Calculated properties

Formula; Method; VBO (first layer − the second layer) [eV]; Computed Eg(first layer) [eV]; Computed Eg(second layer) [eV]
KTaO3/BaTiO3 heterojunction on Ba0.5Pb0.5Sn0.25Ti0.75O3(001); a dielectric-dependent hybrid + SOC; -0.375; 3.75; 3.18